DFT results

Task: estimate the B2GP-PLYP-D3(BJ)//ωB97X-D3(BJ) result for the gas-phase dissociative electron attachment e⁻ + CoH(chd) → Co(chd)⁻ + H (chd: 1,3-cyclohexadiene) (remark: not checked against measurements; spin-contaminated; a ground state's spin is unsure).
Answer: thermochemical threshold energy at 0 K 2.44 eV

Q: What does rev-vdW-DF2 give for the band of the scissor of PH2 bonded to Ge (one mode per cell) at the reacting site after the step PH3(g) → PH2* + H* (at two bonded surface atoms (bare Ge and bare Ge)) on otherwise hydrogen-terminated Ge(110) surface (1.4 nm² cell) (remark: not checked against measurements; the product may have lower forms)?
A: The infrared intensity (per cell, field normal to the surface) is 0.0 km/mol.

Q: What does HSE06 on r2SCAN geometries give for boron-doped 4H-SiC (P6_3mc) with [B_Si] = 7.6×10²⁰ cm⁻³ (1.56% of that sublattice) (periodic array of neutral dopants, site beside 4 C (hexagonal), at the undoped r2SCAN lattice, site symmetry 3m, no spin-orbit coupling) (remark: not checked against measurements; another form is close in energy, and other methods may prefer it)?
A: The number of free holes per dopant is 1.

Task: estimate the DD-PBE0 on HSE06 geometries result for O on N's site in Si2N2O (Cmc21) (charge -2, spin 1/2, about C1 symmetry, nucleus: Si with 1 O at 1.64 Å and 3 N at 1.71 to 1.73 Å, 3.17 Å from the atom with the most spin) (remark: this charge is never the stable one).
Answer: net spin on the atom (in its Voronoi cell) 0.014 electrons

Task: estimate the r²SCAN result for a Ga atom (bonded to 4 O; 3.64 Å from the defect) at an O vacancy holding one H (charge +1; as H on metal; the missing O was bonded to 2 In and 2 Zn; nearest metals Zn at 1.7 Å, Zn at 2.0 Å, In at 2.1 Å, In at 3.0 Å and In at 3.5 Å) in a-InGaZnO4 model prepared by cooling at 270 K/ps (remark: such values missed their lab check; a learned potential made the glass).
Answer: quadrupole coupling C_Q of ⁷¹Ga 10.5 MHz and field-gradient asymmetry η 0.70

Task: estimate the r2SCAN ΔSCF on r2SCAN+rVV10 geometries result for a surface O atom (bonded to 3 Zr; 1.7 Å below the surface's top heavy atom; one of 4 alike) of bare monoclinic ZrO2(001) (remark: its lab check passed, but had no case like this; the surface is metastable, as it has a lower form).
Answer: core-level O 1s binding energy (from the vacuum level, calibrated to one measured line) 535.98 eV, core-level O 1s binding-energy shift (relative to the substrate's own line) 0.30 eV, initial-state part of the O 1s shift (relative to the substrate's own line) 0.09 eV and final-state (screening) part of the O 1s shift (relative to the substrate's own line) 0.21 eV

Q: What does optB88-vdW//r2SCAN+rVV10 give for the reaction N-H* + Mo(NtBu)2(NMe2)2 → N-Mo(NtBu)2(NMe2)* + HNMe2 (Mo(NtBu)2(NMe2)2 = bis(tert-butylimido)bis(dimethylamido)molybdenum) at a full inhibitor layer of butanal (bound by butanal → C4H8O*; 0.9 per nm²) on non-crystalline Si3N4 with 4.3 surface NH2 and 4.3 surface NH per square nanometer (1.16 nm² cell) (remark: not checked against measurements; crowded by its periodic images; its edge-sharing tetrahedra may be unusually reactive; one patch of a glass that a learned potential made; the slab has a lower form)?
A: The activation barrier (from the adsorbed state) is 0.94 eV.

Q: What does HSE06+D3(BJ) give for an O vacancy near the interface of amorphous HfO2 on monolayer WSe2 (5.0 Å into the amorphous HfO2 from interface 2, at a site bonded to 3 Hf, Fermi level at the VBM of monolayer WSe2, against O2 molecules) (remark: one site in one model; the defect moves or rebonds away from this site; a lower structure may be missing; not checked against measurements)?
A: The formation energy (charge +2) is 2.77 eV.

Task: estimate the r2SCAN+rVV10 result for HfO2:Al (Pca2₁, 6.25% cation-site substitution, 1.56% of O sites vacant for charge balance) ((001) film at +2% biaxial strain, one quasi-random Hf30Al2O63 cell).
Answer: density 9.849 g/cm³ and effective polar phonon frequency 276 cm-1

Q: What does scalar-relativistic r2SCAN give for an isolated neutral Zr–Ag atom pair (lowest electronic state found, positive if the Ag end is positive)?
A: The dipole moment (2.2 Å apart) is -1.88 D and the dipole moment (2.4 Å apart) is -1.89 D.

Q: What does ωB97X-D3(BJ) give for gaseous AlCl2(NC4H8)⁺ (doublet, cation of: dichloro(pyrrolidino)aluminium)?
A: The Al-Cl distance (center to ligand) is 2.036 Å, the Al-N distance is 1.895 Å, the Cl-Al-Cl angle is 134 degrees and the Cl-Al-N angle is 113 degrees.

Q: What does DD-r2SCAN give for tungsten replacing tin in rutile O2Sn (in its lowest form at each charge) (remark: not checked against measurements)?
A: The transition level above valence band (+2/+1) is 2.49 eV, the pressure coefficient of the transition level's height above the valence band (+2/+1) is 1 meV/GPa and the pressure coefficient of the transition level's depth below the conduction band (+2/+1) is 52 meV/GPa.

Q: What does rev-vdW-DF2 give for an ordered monolayer of the amine C12H27N (R-NH2 → RNH2*, R = dodecyl) on bare Ru(0001) substrate (3.97 molecules per nm², 1 per cell) (remark: not checked against measurements)?
A: The reaction energy per molecule (from the uncoated surface and the gas, negative if favourable) is -2.07 eV, the reaction energy per area (from the uncoated surface and the gas, negative if favourable) is -8.2 eV/nm² and the work function of the uncoated surface is 5.34 eV.

Q: What does RPBE on rescaled r2SCAN geometries give for a free-standing 0.56 nm thick (111) film of PtAl (P213) (8 atomic layers, unlike faces with the top one Pt-terminated and cut 0.87 Å above the next Al layer) (remark: this method missed its lab check on elements' work functions)?
A: The work function (mean of the top and bottom faces) is 4.59 eV.

Q: What does HSE06 give for manganese replacing lanthanum in A-La2O3 (net spin 3 μB at charge +1 and 4 μB at charge 0, in a metastable form at charge 0) (remark: one charge is never the lowest (negative U); the host also self-traps holes; such barriers missed their lab check, and real ones can be far lower)?
A: The Marcus capture barrier (hole capture at charge 0) is 0.00 eV.

Q: What does transition-state theory on r2SCAN+rVV10 give for the reaction [C4H9S]* + HfCl4 → Cl* + [C4H9S]HfCl3 at a full inhibitor layer of butanethiol (bound by BuSH → C4H9S* + ½ H2; 5.4 per nm²) on clean platinum (111) surface (1.67 nm² cell, gas at 10 Pa) (remark: not checked against measurements; from a constrained structure, not a true saddle; the products lie above the transition state; the separated products may be too high; with estimated vibrations)?
A: The log10 of the net rate per site in s⁻¹, ignoring competing reactions (150 °C) is -14.7, the log10 of the net rate per site in s⁻¹, ignoring competing reactions (250 °C) is -11.9 and the log10 of the net rate per site in s⁻¹, ignoring competing reactions (350 °C) is -10.0.